crystal, space group, functional, remark, result
orthorhombic CdPaI₂F₆, Cmmm, r2SCAN+rVV10, -, minimum Pa–F interatomic distance 2.03 angstrom; minimum Cd–F interatomic distance 2.40 angstrom; minimum Cd–I interatomic distance 2.75 angstrom
trigonal Ba₃Ni₂NpO₉, P-3m1, r2SCAN+U, -, spontaneous magnetization 0.17 T; P(E_F) 100 %
trigonal Hf₂Zr₃N₄, P-3m1, r²SCAN, -, absorption cross section per unit volume of a small sphere in water from 400 to 700 nm 32 μm²/μm³; absorption cross section per unit volume of a small sphere in water from 700 to 1350 nm 5.0 μm²/μm³
rhombohedral K₄CdBr₆, R-3c, r2SCAN + SOC, -, valence-band spin splitting Δ_v 0.00 meV; linear-in-k valence-band spin-splitting parameter 0.00 eV Å; CB spin splitting 0.00 meV; k-linear conduction-band spin-splitting coefficient 0.00 eV Å
orthorhombic SrCaPd₂Zn, Imm2, r²SCAN, -, B_0 62 GPa
Zn2PdO4, Imma, r²SCAN, -, splitting of the top two valence bands 0.26 eV
orthorhombic YSi₃N₅, P2₁2₁2₁, r²SCAN, -, EFG V_zz (Y) -10.4 ×10²¹ V/m²; yttrium electric field gradient (EFG) asymmetry parameter 0.73
monoclinic ordered Sc₃In₁.₅Ga₀.₅, P2₁/m, r²SCAN, -, EFG V_zz (Ga) 1.13 ×10²¹ V/m²; gallium electric field gradient (EFG) asymmetry parameter 0.98; size of the Ga NMR quadrupolar coupling C_Q 4.68 MHz; highest-frequency Ga NQR line 2.69 MHz
trigonal NaYPuBr₆, P-31c, r2SCAN+rVV10, -, m_e* in the ab plane 0.86 m0; conduction-band effective mass along c 4.3 m0
orthorhombic Mg₂Pd₃Hg, Cmmm, r²SCAN, -, unscreened Drude plasma frequency ħω_p 6.02 eV; minimum Drude plasma frequency over polarization directions 5.24 eV; plasmonic figure of merit −ε′/ε″ at 633 nm 0.84; solar-weighted absorptance of an optically thick sample 31 %; fraction of daylight transmitted by a 10-nm-thick film 38 %; width of the hyperbolic frequency range 0.00 eV
monoclinic calcium superoxide, P2/m, r2SCAN+rVV10, -, shortest O–O bond length 1.21 angstrom; minimum Ca–O interatomic distance 2.39 angstrom
Pd8InBi2, Immm, r²SCAN, -, Pd 4d electron count per atom (filled states) 9.4; centre of gravity of the occupied Pd 4d states with respect to the Fermi energy -2.80 eV; In 5s electron count per atom (filled states) 1.1; centre of gravity of the occupied In 5s states with respect to the Fermi energy -6.45 eV; In 5p electron count per atom (filled states) 2.0; centre of gravity of the occupied In 5p states with respect to the Fermi energy -3.72 eV
tetragonal Sc₄HfGa₅, P4/mmm, r²SCAN, -, DOS at E_F with SOC 0.59 per eV per atom
trigonal Sc₂NiPt₃Ga₂, P3m1, r²SCAN, -, EFG V_zz (Ni) -5.71 ×10²¹ V/m²; nickel electric field gradient (EFG) asymmetry parameter 0.00; size of the Ni NMR quadrupolar coupling C_Q 22.4 MHz; highest-frequency Ni NQR line 11.2 MHz
triclinic Co₃Ge₂Si, P1, HSE06, -, computed energy gap 0.00 eV
monoclinic Rb₃TbY₂Te₆, C2/m, HSE06, 4f levels left out, computed min. direct gap 2.64 eV; computed E_g^SOC 1.69 eV; computed lowest direct bandgap including spin-orbit interaction 2.52 eV